rev-vdW-DF2 predicts that B2H6 adsorbed on bare W(110) (coverage 0.88 per nm², intact) (remark: partly dissociated, with a bond stretched by over 18%; at best metastable, as a reacted form is lower in r2SCAN+rVV10) has a d_min(B_ads-W_surf) of 2.33 Å.